* silver nickel iridium fluoride AgNiIrF$_6$ in P-31c: r2SCAN+U electron mass (in the ab plane) 0.59 m_e, electron mass (along c) 0.58 m_e
* calcium magnesium copper germanide Ca$_2$MgCu$_4$Ge$_3$ in P-4m2: r²SCAN interband ε2 (0.5 eV) 69, interband ε2 (0.75 eV) 33, interband ε2 (1 eV) 21, interband ε2 (1.25 eV) 20, interband ε2 (1.5 eV) 14, interband ε2 (2 eV) 8.9
* zirconium niobium gallium carbide Zr$_4$Nb$_2$Ga$_3$C$_3$ in C2/c: r²SCAN mean Bader basin volume (Zr) 13.8 Å³, mean Bader basin volume (Nb) 14.2 Å³, mean Bader basin volume (Ga) 22.7 Å³, mean Bader basin volume (C) 13.3 Å³
* C$_2$H$_7$MnO$_8$P in P2$_1$/c: r2SCAN+U+rVV10 electron effective mass 13.00 m_e